Computed values

PBE run on chalcopyrite MgSiP2, (110) surface plane, 4.1 Å thin film finished: E_vac − E_VBM = 5.6 eV
HSE06@PBE run on NaNO2 [Imm2], (110) surface plane, 9.1 Å thin film finished: E_vac − E_VBM = 7.0 eV
LDA run on MoSSe [P3m1], 2D slab, 1 layer thick (remark: doubtful) finished: E_vac − E_VBM = 5.6 eV
optB88-vdW run on WMoSe3Te [Pmc21], sheet, 2 layers (remark: doubtful) finished: E_vac − E_VBM = 5.4 eV